Calculated properties

molecule of H<sub>2</sub> occupying an interstice of the amorphous Ga<sub>2</sub>O<sub>3</sub> network, mean over sites beside voids; r2SCAN + transition-state theory (remark: a learned potential made the glass; not checked against measurements); common logarithm of the H<sub>2</sub> jump rate over the lowest barrier, per second, 100 °C, charge state 0: -7.7; common logarithm of the H<sub>2</sub> jump rate over the lowest barrier, per second, 250 °C, charge state 0: -2.1; common logarithm of the H<sub>2</sub> jump rate over the lowest barrier, per second, 400 °C, charge state 0: 0.9
H_O (one H on an O site) in amorphous In-Ga-Zn oxide with In:Ga:Zn = 3:1:2, mean over sites; DD-PBE0 + transition-state theory with r2SCAN prefactors (remark: a learned potential made the glass; not checked against measurements; in r2SCAN it would probably ionise first at some sites); log10(k/s⁻¹) for the lowest-barrier M–H → hydroxyl conversion at 100 °C, q = +1: -3.0; log10(k/s⁻¹) for the lowest-barrier M–H → hydroxyl conversion at 250 °C, q = +1: 1.6; log10(k/s⁻¹) for the lowest-barrier M–H → hydroxyl conversion at 400 °C, q = +1: 4.3
O vacancy occupied by two H in amorphous InGaZnO<sub>4</sub>, mean over sites; DD-PBE0 + transition-state theory with r2SCAN prefactors (remark: a learned potential made the glass; not checked against measurements); log10(Γ/s⁻¹) of the minimum-barrier 2 H(metal) → H(metal) + hydroxyl transition, q = 0, T = 100 °C: -3.9; log10(Γ/s⁻¹) of the minimum-barrier 2 H(metal) → H(metal) + hydroxyl transition, q = 0, T = 250 °C: 1.0; log10(Γ/s⁻¹) of the minimum-barrier 2 H(metal) → H(metal) + hydroxyl transition, q = 0, T = 400 °C: 3.9
missing oxygen atom in amorphous In-Ga-Zn oxide with In, Ga and Zn in the atomic ratio 3:1:1, mean over sites; HSE06 + transition-state theory with r2SCAN prefactors (remark: a learned potential made the glass; not checked against measurements); lg(k/s⁻¹) of lowest-barrier vacancy hopping at 100 °C in charge state +2: 5.3; lg(k/s⁻¹) of lowest-barrier vacancy hopping at 250 °C in charge state +2: 7.4; lg(k/s⁻¹) of lowest-barrier vacancy hopping at 400 °C in charge state +2: 8.7